Computed values

[the RPA on two polymorphs] orthorhombic PON (I212121, orthorhombic): RPA correction to the energy relative to the starting structure = 0.0 meV per atom, RPA energy relative to the starting structure = 0.0 meV per atom, RPA lowering of the energy relative to the starting structure = 0.0 meV per atom